Computed values

Co2KAs2 [I4/mmm, no. 139] | r2SCAN meta-GGA | intrinsic resistivity at 300 K: 23 μΩ cm
rock-salt SrO, +2.4% shear strain between [001] and [110] | GGA-PBEsol | calculated E_g^dir: 3.213 eV; vs expt.: unstrained SrO (NaCl type, Fm-3m): smallest direct gap = 5.79 eV (single crystal, 2 K, direct gap at X point)
AlHI [Immm, no. 71], on the lattice of InHI | HSE06 hybrid DFT | calculated bandgap energy: 1.9 eV
CrTaSiC3 [P3m1, no. 156] | r2SCAN+SOC | density of states N(E) averaged over approximately E_F ± 0.2 eV: 0.345 states/eV per atom | maximum spin magnetic moment on a single atom: 2.315 Bohr magnetons | maximum on-site orbital magnetic moment (absolute value): 0.006 Bohr magnetons
Zr2TiZn [P42/mmc] | r2SCAN meta-GGA | ΔH_f: -0.1 eV atom⁻¹
In2PdMg6 [P-62m, no. 189] | HSE06 hybrid DFT | calculated bandgap energy: 0.0 eV
Ge4RuP4 [P1, no. 1], +3% biaxial strain in the (001) plane | HSE06 hybrid DFT | longest P–neighbour distance in the first coordination sphere: 2.439 Å | ε_⊥ (normal to the (001) plane): -1.812 %
TaCs3Se2Po2 [Fmm2, no. 42] | HISS | calculated bandgap energy: 2.6 eV
Al4GeHfO10 [Amm2, no. 38], at 10 GPa | PET-MAD-S 1.6 (machine-learned potential) (remark: without LO-TO splitting) | ω_max(Γ): 940 cm-1
FeFrF6 [R-3, no. 148] | GGA-PBEsol | net magnetization: 0.4 μB/atom
GaTi2Sb3 [P-4m2, no. 115] | r2SCAN meta-GGA | V/N: 20 Å^3/atom
NbMoY2Si2 [P-4m2, no. 115] | r2SCAN+D3(BJ)-ATM | ΔH_f: -0.7 eV atom⁻¹
Ca2AgSn [Fm-3m] | DFT-LDA | ΔH_f: -0.6 eV atom⁻¹
ScYSrTe4 [P2/m, no. 10], +2.4% biaxial strain in the (001) plane | PET-OMAD-S (machine-learned potential) | strain-induced change in total energy: 7.245 meV/atom | mean biaxial stress (tension positive): 1.360 GPa
LiRb5SOTe [P4mm, no. 99] | mBEEF | conduction-band effective mass: 0.45 m0
AgAlTe2 [I-42d], +1.6% uniaxial strain along [110] | HSE06 hybrid DFT | calculated bandgap energy: 2.0 eV; vs expt.: unstrained AgAlTe2 (chalcopyrite, I-42d): band gap = 2.35 eV
normal spinel Ga2CuO4 | r2SCAN meta-GGA (remark: doubtful: the cell's symmetry or starting geometry may have kept it from a lower structure) | density of states N(E) averaged over approximately E_F ± 0.4 eV: 0.422 states/eV per atom | largest normal-mode wavenumber at the simulation cell's Brillouin-zone center: 682.5 cm-1
Cu3IrHg2 [R-3m, no. 166] | PET-MAD-S 1.6 (machine-learned potential) | V/N: 15 Å^3/atom
Hf2TiSe3Te3 [P3m1], +3% uniaxial strain along [11-20] | HSE06+D3(BJ) | V/N: 25 Å^3/atom
VHgCdO4 [Cm, no. 8] | HSE06 hybrid DFT | calculated bandgap energy: 2.6 eV
FeB-type HfSi [Pnma], +1.5% biaxial strain in the (100) plane | HSE12s | density of states N(E) averaged over approximately E_F ± 0.2 eV: 0.184 states/eV per atom | strain-induced change in total energy: 7.071 meV/atom | mean biaxial stress (tension positive): 4.322 GPa
SnCu5 [R32, no. 155] | SOGGA | ΔH_f: 0.0 eV atom⁻¹
Sn2S3Se [Ima2], -3% biaxial strain in the (001) plane | r2SCAN meta-GGA | strain-induced change in total energy: 13.79 meV/atom | mean biaxial stress (tension positive): -3.102 GPa
Ba6S5Te [C2/m] | rev-vdW-DF2 (remark: without LO-TO splitting) | ω_max(Γ): 218 cm-1
RhMnCaP2 [I-4m2, no. 119], +0.5% uniaxial strain along [100] | r2SCAN meta-GGA | V/N: 15 Å^3/atom
BiY6O12 [R-3, no. 148], -4.5% biaxial strain in the (11-20) plane | MACE-MPA-0 (machine-learned potential) (remark: without LO-TO splitting) | ω_max(Γ): 652 cm-1
ZnHgMgTe3 [Pmm2, no. 25] | r2SCAN meta-GGA | reciprocal of the direction-averaged inverse hole effective mass: 0.268 m0
Ti2ZnN [P63/mmc], -2.4% uniaxial strain along [1-100] | HSE06 hybrid DFT | density of states N(E) averaged over approximately E_F ± 0.2 eV: 0.353 states/eV per atom | strain-induced change in total energy: 7.893 meV/atom | uniaxial stress σ (positive in tension): -8.026 GPa
SnAlAgS4 [I-4, no. 82], -0.8% biaxial strain in the (001) plane | r2SCAN meta-GGA | static k value: 8
RbScO2 [P63/mmc], at 3 GPa | TPSSh | calculated bandgap energy: 4.6 eV
RhSc4Mg3 [P4/mmm, no. 123] | SevenNet-0 (machine-learned potential) (remark: doubtful: it relaxed to a cell whose proportions differ from the given one's by over 8%) | B_0: 59 GPa
RhLaGe [P4/nmm, no. 129] | r2SCAN meta-GGA | density of states N(E) averaged over approximately E_F ± 0.2 eV: 0.756 states/eV per atom | direction-averaged Drude plasma frequency: 2.056 eV | ab-plane unscreened plasma frequency: 2.099 eV | Drude ħω_p (c-axis component): 1.970 eV | directionally averaged resistivity–mean free path product: 34.43 10⁻¹⁶ Ω m² | in-plane ρλ product: 31.68 10⁻¹⁶ Ω m²